crystal & space group & system & theory & result \\
\hline
B$_3$As$_2$Sb & I$\bar{4}$m2 & - & PET-OMat-S (machine-learned potential) & average lattice thermal conductivity at 300 K 255.5 W/mK; phonon thermal conductivity perpendicular to the c-axis at 300 K 313.3 W/mK; average lattice thermal conductivity of the isotopically pure crystal at 300 K 305.7 W/mK \\
TiCoSi & P4/nmm & at 5 GPa & HSE & computed bandgap energy 0.00 eV \\